Ar(111) [Fm-3m] deposited on CdAs2(100) [I4122] was studied in r²SCAN+rVV10 with HSE06 band edges, where its valence offset (film less substrate) equals -6.59 eV and its conduction offset (film less substrate) equals 2.91 eV.
Within r²SCAN+rVV10 with HSE06 band edges, BaAgSb(0001) [P63/mmc] deposited on Si(111) [Fd-3m], fit 2 is found to have a valence offset (film less substrate) of 1.15 eV and a conduction offset (film less substrate) of 0.393 eV.